Simulation summary

| Crystal | Symmetry | Theory | Result |
|---|---|---|---|
| RbDyGeBr₆ | P312 | r2SCAN+rVV10 | Dy–Br nearest-neighbor distance 2.79 Å; Ge–Br nearest-neighbor distance 2.80 Å; Rb–Br nearest-neighbor distance 3.36 Å |
| Sr2TaN3 | Cmcm | DFT (r2SCAN) | Ta–N nearest-neighbor distance 1.88 Å; Sr–N nearest-neighbor distance 2.56 Å |
| Li₂PaTi₂S₆ | C2/m | DFT (r2SCAN) | Ti–S nearest-neighbor distance 2.52 Å; Li–S nearest-neighbor distance 2.56 Å; Pa–S nearest-neighbor distance 2.65 Å |
| YHf₂P₃ | Immm | DFT (r2SCAN) | Hf–P nearest-neighbor distance 2.64 Å; Y–P nearest-neighbor distance 2.68 Å |
| RbCdBr₃ | Pnma | r2SCAN+rVV10 | Cd–Br nearest-neighbor distance 2.66 Å; Rb–Br nearest-neighbor distance 3.43 Å |
| Cu₁₅AuZn₄ | P4/mmm | DFT (r2SCAN) | closest Cu–Cu contact distance 2.55 Å; Cu–Zn nearest-neighbor distance 2.55 Å; Cu–Au nearest-neighbor distance 2.59 Å |
| HgF₂ | Fm3̄m | DFT (r2SCAN) | Hg–F nearest-neighbor distance 2.40 Å |
| Sr₂Pd₃SnGe₄ | P4̄m2 | DFT (r2SCAN) | Pd–Ge nearest-neighbor distance 2.48 Å; Sn–Ge nearest-neighbor distance 2.74 Å; Sr–Ge nearest-neighbor distance 3.31 Å |
| Mg3Ag4Ga | R-3m | DFT (r2SCAN) | Ag–Ga nearest-neighbor distance 2.80 Å; Mg–Ag nearest-neighbor distance 2.82 Å |
| CaNiPt2 | R-3m | DFT (r2SCAN) | Ni–Pt nearest-neighbor distance 2.53 Å; Ca–Pt nearest-neighbor distance 3.05 Å; Ca–Ni nearest-neighbor distance 3.10 Å |
| BaCF | C2/m | DFT (r2SCAN) | closest C–C contact distance 1.25 Å; Ba–F nearest-neighbor distance 2.65 Å |
| PdAsS | Pmn2₁ | DFT (r2SCAN) | As–S nearest-neighbor distance 2.27 Å; Pd–S nearest-neighbor distance 2.47 Å |
| Co₂ZrSn | P6₃/mmc | DFT (r2SCAN) | closest Co–Co contact distance 2.37 Å; Co–Sn nearest-neighbor distance 2.62 Å; Co–Zr nearest-neighbor distance 2.75 Å |
| C5H6O4Zn | P2/c | r2SCAN+rVV10 | H–C nearest-neighbor distance 1.09 Å; C–O nearest-neighbor distance 1.26 Å; Zn–O nearest-neighbor distance 1.95 Å |
| Rb₂AgPu₃O₁₂ | R3̄m | r2SCAN+U | Pu–O nearest-neighbor distance 1.81 Å; Ag–O nearest-neighbor distance 2.43 Å; Rb–O nearest-neighbor distance 3.06 Å |
| Y3Pd4Ge6 | P21/m | DFT (r2SCAN) | Pd–Ge nearest-neighbor distance 2.39 Å; Y–Ge nearest-neighbor distance 3.02 Å |
| C₂H₁₀K₄N₂OPbSe₄ | P1̄ | r2SCAN+rVV10 | K–N nearest-neighbor distance 2.79 Å; K–Se nearest-neighbor distance 3.26 Å |
| Mg3NbPd4 | P4/mmm | DFT (r2SCAN) | Mg–Pd nearest-neighbor distance 2.73 Å; Nb–Pd nearest-neighbor distance 2.83 Å |
| CaCuF₄ | I4₁/a | r2SCAN+U | Cu–F nearest-neighbor distance 1.90 Å; Ca–F nearest-neighbor distance 2.29 Å |
| CsTbZnTeSe₂ | Cmcm | r2SCAN+rVV10 | Zn–Se nearest-neighbor distance 2.44 Å; Zn–Te nearest-neighbor distance 2.70 Å; Tb–Se nearest-neighbor distance 2.88 Å; Cs–Se nearest-neighbor distance 3.64 Å |
| Sc₂BiSb | P6₃/mmc | r2SCAN+rVV10 | Sc–Sb nearest-neighbor distance 2.93 Å; Sc–Bi nearest-neighbor distance 3.01 Å |
| Y2RhAs2 | P63/mmc | DFT (r2SCAN) | Rh–As nearest-neighbor distance 2.40 Å; Y–As nearest-neighbor distance 2.93 Å |
| Tl₂In₃Br₈ | C2/m | r2SCAN+rVV10 | In–Br nearest-neighbor distance 2.64 Å; Tl–Br nearest-neighbor distance 3.24 Å |
| BaSbS₂F | P1̄ | r2SCAN+rVV10 | Sb–S nearest-neighbor distance 2.37 Å; Ba–F nearest-neighbor distance 2.64 Å |
| Cs₅P₅Se₁₂ | P4̄ | r2SCAN+rVV10 | P–Se nearest-neighbor distance 2.13 Å; Cs–Se nearest-neighbor distance 3.62 Å |
| CaTaIr | P4/nmm | DFT (r2SCAN) | Ta–Ir nearest-neighbor distance 2.56 Å; Ca–Ir nearest-neighbor distance 3.23 Å |
| Ag4Au8Sb | Pmm2 | DFT (r2SCAN) | Au–Sb nearest-neighbor distance 2.77 Å; closest Au–Au contact distance 2.82 Å; Ag–Au nearest-neighbor distance 2.87 Å; closest Ag–Ag contact distance 2.93 Å |
| Cd₂PCl | I4̄2d | r2SCAN+rVV10 | Cd–P nearest-neighbor distance 2.46 Å; Cd–Cl nearest-neighbor distance 2.78 Å |
| ThCr2Si2-type PuCo₂Si₂ | - | DFT (r2SCAN) | Co–Si nearest-neighbor distance 2.25 Å; Pu–Si nearest-neighbor distance 3.01 Å |
| ZrSi2-type TiGe₂ | - | DFT (r2SCAN) | closest Ge–Ge contact distance 2.54 Å; Ti–Ge nearest-neighbor distance 2.67 Å |
| Ca₂PaH₈ | Immm | DFT (r2SCAN) | closest H–H contact distance 2.14 Å; Pa–H nearest-neighbor distance 2.25 Å; Ca–H nearest-neighbor distance 2.26 Å |
| C₂₆H₁₆N₂S₂ | P1̄ | r2SCAN+rVV10 | C–H nearest-neighbor distance 1.08 Å; C–N nearest-neighbor distance 1.31 Å; closest C–C contact distance 1.37 Å; C–S nearest-neighbor distance 1.73 Å |